{"formula": "aqueous Sc(OH)2(H2O)-NHSc(OH)2(H2O) + F⁻ reaction (Sc–N cleavage, ScN cluster model)", "case": "3 additional explicit waters, etchant concentration 1 mol/L, via initial coordination of the entering group to the metal", "xc": "ωB97M-V/C-PCM//B3LYP-D4", "remark": "this method missed its lab check; includes the metal's uptake of water; the metal may hold too few waters; forms with a further bridge, which can be much lower, were left out", "ΔG of the reactant complex vs. separated reactants (25 °C) [kJ mol⁻¹]": -49.5, "activation free energy from the separated reactants to the first transition state (Sc–F bond formation) at 25 °C [kJ mol⁻¹]": -33.4, "G_rel of the intermediate after coordination of a new non-water ligand to the metal and before bond cleavage (25 °C, reference: separated reactants) [kJ mol⁻¹]": -106.2, "Gibbs free energy ΔG at 25 °C of the second transition state, in which the Sc–N bond breaks and H is transferred, referenced to infinitely separated reactants [kJ mol⁻¹]": -52.6, "G(product complex) − G(separated reactants) at 25 °C [kJ mol⁻¹]": -128.7}
{"formula": "aqueous cleavage of the Ti-N bond of Ti(OH)3-NHTi(OH)3 (a cluster model of the oxidised surface of a nitride of Ti) by HO2⁻ (keeping its O-O bond)", "case": "3 additional explicit waters, etchant concentration 1 mol/L, via initial coordination of the entering group to the metal", "xc": "LC-ωPBE-D3(BJ)/SMD//B3LYP-D4", "remark": "this method missed its lab check; includes the metal's uptake of water; the metal may hold too few waters; forms with a further bridge, which can be much lower, were left out", "ΔG of the reactant complex vs. separated reactants (25 °C) [kJ mol⁻¹]": -56.8, "activation free energy from the separated reactants to the first transition state (Ti–O bond formation) at 25 °C [kJ mol⁻¹]": -35.6, "free-energy difference at 25 °C (first intermediate, with the bond intact and a non-water entering group attached to the metal, minus separated reactants) [kJ mol⁻¹]": -48.3, "free energy at 25 °C of the second activated complex (2 hydrogen transfers) relative to the sum of the individual reactant free energies [kJ mol⁻¹]": -33.6, "ΔG of the second intermediate vs. separated reactants (bond intact, new ligand other than H2O on the metal, 25 °C) [kJ mol⁻¹]": -55.0, "ΔG‡ for Ti-N bond cleavage via TS3 measured from the separated reactants at 25 °C [kJ mol⁻¹]": -49.0}
{"formula": "the aqueous cleavage of the Y-O bond of Y(OH)F(H2O)-OY(OH)2(H2O) (a cluster model of Y2O3) by HCl", "case": "3 further explicit waters, etchant at 1 mol/L, its parts already together, a path on which the metal first binds the new group", "xc": "r2SCAN-D4/SMD//B3LYP-D4", "remark": "this method missed its lab check; includes the metal's uptake of water; the metal may hold too few waters; forms with a further bridge, which can be much lower, were left out", "ΔG of the reactant complex vs. separated reactants (25 °C) [kJ mol⁻¹]": -114.5, "activation free energy from the separated reactants to the first transition state (Y–Cl bond formation) at 25 °C [kJ mol⁻¹]": -97.5, "G_rel of the intermediate after coordination of a new non-water ligand to the metal and before bond cleavage (25 °C, reference: separated reactants) [kJ mol⁻¹]": -130.9, "relative free energy of TS2 at 25 °C (Y-O cleavage, separated reactants taken as zero) [kJ mol⁻¹]": -89.2, "G(product complex) − G(separated reactants) at 25 °C [kJ mol⁻¹]": -95.6}
{"formula": "wet-chemical oxidation of the germanium–silicon bond in GeH(GeH3)(SiH3)–SiH3 (SiGe cluster model) by aqueous peracetic acid", "case": "3 extra explicit waters, c(etchant) = 1 mol/L, oxidation in one step", "xc": "PBE0-D3(BJ)/SMD//B3LYP-D4", "remark": "this method missed its lab check", "ΔG of the reactant complex vs. separated reactants (25 °C) [kJ mol⁻¹]": 19.7, "Gibbs energy of the transition state relative to the separated reactants (Ge-O forms, Si-O forms, Ge-Si breaks, O-O breaks and H transfer, 25 °C) [kJ/mol]": 97.4, "G(product complex) − G(separated reactants) at 25 °C [kJ mol⁻¹]": -377.6}
{"formula": "Si–O bond cleavage in Si(OH)3-OSiH3 (a cluster model of SiO2) by OH⁻ in aqueous solution", "case": "no further explicit waters, etchant at 1 mol/L, associative path", "xc": "ωB97M-V/C-PCM//B3LYP-D4", "remark": "this method missed its lab check; with so few waters the separated reactants lie too high, so the etchant seems too reactive", "ΔG of the reactant complex vs. separated reactants (25 °C) [kJ mol⁻¹]": -71.6, "activation free energy from the separated reactants to the first transition state (Si–O bond formation) at 25 °C [kJ mol⁻¹]": -22.9, "Gibbs free energy change for forming the intermediate adduct from the separated reactants at 25 °C [kJ mol⁻¹]": -69.6, "relative free energy of TS2 at 25 °C (Si-O cleavage, separated reactants taken as zero) [kJ mol⁻¹]": -49.5, "G(product complex) − G(separated reactants) at 25 °C [kJ mol⁻¹]": -74.6}
{"formula": "the aqueous cleavage of the Si-O bond of Si(OH)2(O⁻)-OSiH3 (a cluster model of SiO2 in an alkali) by F⁻", "case": "3 further explicit waters, etchant at 1 mol/L, associative path", "xc": "LC-ωPBE-D3(BJ)/SMD//B3LYP-D4", "remark": "this method missed its lab check; continuum solvation is poor at so high a charge", "ΔG of the reactant complex vs. separated reactants (25 °C) [kJ mol⁻¹]": 18.6, "activation free energy from the separated reactants to the first transition state (Si–F bond formation) at 25 °C [kJ mol⁻¹]": 62.7, "Gibbs free energy change for forming the intermediate adduct from the separated reactants at 25 °C [kJ mol⁻¹]": 52.5, "relative free energy of TS2 at 25 °C (Si-O cleavage, separated reactants taken as zero) [kJ mol⁻¹]": 63.7, "G(product complex) − G(separated reactants) at 25 °C [kJ mol⁻¹]": 33.9}
{"formula": "the aqueous cleavage of the Si-N bond of Si(OH)3-NH2 (a cluster model of silicon nitride) by water", "case": "3 further explicit waters, in pure water, associative path", "xc": "ωB97M-V/SMD//B3LYP-D4", "remark": "this method missed its lab check", "ΔG of the reactant complex vs. separated reactants (25 °C) [kJ mol⁻¹]": 9.2, "free energy of TS1 with respect to the isolated reactants at 25 °C (Si–O formation with 2 H transfers) [kJ mol⁻¹]": 53.9, "Gibbs free energy change for forming the intermediate adduct from the separated reactants at 25 °C [kJ mol⁻¹]": -8.4, "relative free energy of TS2 at 25 °C (Si-N cleavage, separated reactants taken as zero) [kJ mol⁻¹]": 4.2, "G(product complex) − G(separated reactants) at 25 °C [kJ mol⁻¹]": -39.6}
{"formula": "aqueous cleavage of the Si-H bond of Si(AsH2)(SiH3)(OH)-H (a cluster model of silicon with arsenic) by F⁻", "case": "associative pathway, 3 additional explicit waters, etchant concentration 1 mol/L", "xc": "LC-ωPBE-D3(BJ)/SMD//B3LYP-D4", "remark": "this method missed its lab check", "ΔG of the reactant complex vs. separated reactants (25 °C) [kJ mol⁻¹]": 22.9, "activation free energy from the separated reactants to the first transition state (Si–F bond formation) at 25 °C [kJ mol⁻¹]": 50.7, "ΔG of the first intermediate (adduct) vs. separated reactants at 25 °C [kJ mol⁻¹]": 32.6, "relative free energy of TS2 at 25 °C (Si-H cleavage, separated reactants taken as zero) [kJ mol⁻¹]": 96.1, "G(INT2) − G(separated reactants) at 25 °C (bond broken, new group on the center) [kJ mol⁻¹]": 72.2, "G(product complex) − G(separated reactants) at 25 °C [kJ mol⁻¹]": -32.8}